DFT results

formula; space group; theory; result
V2Rh3Zn; P4/mmm; DFT-r2SCAN; worst-axis ρ_0λ 18.4 ×10⁻¹⁶ Ω m²
Y5Si2As2; Cmce, #64; DFT-r2SCAN; density of electronic states at ε_F 0.71 per eV per atom